r2SCAN+rVV10 run on C₁₄H₁₃ClHgN₄O₃ [Cc, No. 9] finished: average Hg Bader charge = 0.89 e, average C Bader charge = 0.14 e, average O Bader charge = -0.73 e, average N Bader charge = -0.27 e, average H Bader charge = 0.07 e, average Cl Bader charge = -0.45 e
r2SCAN run on ZnGeF₆ [Fm-3m, No. 225] finished: average Zn Bader charge = 1.61 e, average Ge Bader charge = 2.85 e, average F Bader charge = -0.74 e
r2SCAN run on Ti₂WPd [P4/mmm, No. 123] finished: average Ti Bader charge = 1.27 e, average W Bader charge = -1.25 e, average Pd Bader charge = -1.30 e
r2SCAN run on Ba₂Cu₂Al₃ [C2/m, No. 12] finished: average Ba Bader charge = 1.01 e, average Cu Bader charge = -1.57 e, average Al Bader charge = 0.37 e
r2SCAN run on TaVW4 [P4/mmm] finished: average Ta Bader charge = 0.71 e, average V Bader charge = 0.80 e, average W Bader charge = -0.38 e
r2SCAN+U run on VO2 [P4/ncc] finished: average V Bader charge = 2.18 e, average O Bader charge = -1.09 e
r2SCAN run on SrCa₃Al₈ [R3m, No. 160] finished: average Sr Bader charge = 1.18 e, average Ca Bader charge = 1.28 e, average Al Bader charge = -0.63 e
r2SCAN run on CuAlTeS [I2₁2₁2₁, No. 24] finished: average Cu Bader charge = 0.39 e, average Al Bader charge = 2.18 e, average Te Bader charge = -1.14 e, average S Bader charge = -1.43 e